Computed values

tetragonal AlCo₂Hf₂Pt₂Zn (space group P-4m2, No. 115), Li dopant on a Zn site, 1-in-4 replacement
functional: PBEsol+DMFT
largest lasting moment of a d shell in the paramagnet: 0.843 μB
largest instantaneous moment of a d shell: 1.545 μB